First-principles data

YScInN₃ (No. 156) was studied in GGA-PBEsol, where its energy of formation equals -1.24 eV per atom. Within AM05, Na₂LiPO₄ (No. 121) is found to have a hole mass (harmonic mean over directions) of 3.551 m_e.